Calculated properties

Rb₂SeI₂Cl₄ (I4/m) by r2SCAN+rVV10 => DOS effective mass of electrons mde 1.08 m0, smallest principal value of the conduction-band effective mass tensor 0.18 m0, heaviest principal electron mass 0.71 m0, interband spacing to the next-higher band at the electron band edge 1.39 eV, hole density-of-states effective mass 3.02 m0, lowest hole effective mass in any crystal direction 1.08 m0
manganese iron nitride (MnFe₃N) (Pm3̄m) by DFT-r2SCAN => enthalpy of formation -0.08 eV/atom
yttrium silver magnesium sulfide (YAgMgS₃) (P3m1) by DFT-PBEsol => density 3.92 g/cm^3
rocksaline MgWN₂ by r2SCAN+rVV10 => highest hole effective mass in any crystal direction 1.00 m0, splitting between the top two valence bands at the VBM 1.34 eV, smallest splitting between the lowest and next conduction bands near the conduction band minimum 0.00 eV, smallest energy separation to the next band among states near the valence band maximum 0.78 eV, limited electron density-of-states effective mass 1.47 m0
lithium palladium fluoride (Li₂PdF) (R3̄m) by DFT-r2SCAN => density 5.30 g/cm^3, formation energy ΔEcp relative to the most competing phases 56 meV/atom, cohesion energy 3.77 eV/atom, total DOS at the Fermi energy 0.13 per eV per atom
titanium nickel nitride (Ti₃NiN) (I4/mcm) by r2SCAN+rVV10 (remark: the magnetic order is undecided) => maximum local moment m_max 0.06 μ_B, magnetization 0.05 T, Fermi-level spin polarization magnitude 11 %, energy by which FM order is favored over the best competing order 0.0 meV per magnetic atom
lithium boride (Li₇B₂) (P6̄m2) by DFT-PBEsol => square-wire resistivity ρ (w = 8 nm, T = 300 K) 18.3 μΩ cm
LiSbS₂ (P2₁/m) by DFT-HSE06 => calculated smallest direct band-gap energy Eg,dir 1.04 eV